First-principles data

hexagonal TiPtZn [P6_3/mmc, #194] / DFT-r2SCAN (remark: metallic, and in good metals electrons carry most of the heat) / Pugh's ratio B/G 2.98 / longitudinal wave velocity 4.63 km/s / shear wave velocity 2.23 km/s / mean sound velocity vm 2.51 km/s / Debye temperature TD 304 K / theoretical minimum κL 0.84 W m⁻¹ K⁻¹
orthorhombic HoOsB2 [Pnma, #62] / DFT-r2SCAN (remark: metallic, and in good metals electrons carry most of the heat) / Pugh's ratio B/G 1.59 / longitudinal wave velocity 5.65 km/s / shear wave velocity 3.30 km/s / mean sound velocity vm 3.66 km/s / Debye temperature TD 473 K / theoretical minimum κL 1.3 W m⁻¹ K⁻¹
tetragonal Hf5Se4 [I4/m, #87] / DFT-r2SCAN (remark: metallic, and in good metals electrons carry most of the heat) / Pugh's ratio B/G 1.86 / longitudinal wave velocity 3.93 km/s / shear wave velocity 2.20 km/s / mean sound velocity vm 2.45 km/s / Debye temperature TD 264 K / theoretical minimum κL 0.61 W m⁻¹ K⁻¹
cubic Ta3PdAl2C [Fd-3m, #227] / DFT-r2SCAN (remark: metallic, and in good metals electrons carry most of the heat) / Pugh's ratio B/G 1.50 / longitudinal wave velocity 5.90 km/s / shear wave velocity 3.51 km/s / mean sound velocity vm 3.88 km/s / Debye temperature TD 474 K / theoretical minimum κL 1.2 W m⁻¹ K⁻¹
orthorhombic Ba2MgBi2 [Cmc2_1, #36] / r2SCAN+rVV10 / Pugh's ratio B/G 1.76 / longitudinal wave velocity 2.94 km/s / shear wave velocity 1.67 km/s / mean sound velocity vm 1.86 km/s / Debye temperature TD 162 K / theoretical minimum κL 0.30 W m⁻¹ K⁻¹
Ni3PtN [Pm-3m] / DFT-r2SCAN (remark: metallic, and in good metals electrons carry most of the heat) / Pugh's ratio B/G 2.92 / longitudinal wave velocity 5.39 km/s / shear wave velocity 2.61 km/s / mean sound velocity vm 2.94 km/s / Debye temperature TD 396 K / theoretical minimum κL 1.2 W m⁻¹ K⁻¹
Pb2SiS4 [P21/c] / DFT-r2SCAN / Pugh's ratio B/G 1.67 / longitudinal wave velocity 2.58 km/s / shear wave velocity 1.49 km/s / mean sound velocity vm 1.65 km/s / Debye temperature TD 166 K / theoretical minimum κL 0.35 W m⁻¹ K⁻¹
monoclinic ThSe2Cl2 [C2/m, #12] / r2SCAN+rVV10 / Pugh's ratio B/G 2.01 / longitudinal wave velocity 2.59 km/s / shear wave velocity 1.42 km/s / mean sound velocity vm 1.58 km/s / Debye temperature TD 152 K / theoretical minimum κL 0.32 W m⁻¹ K⁻¹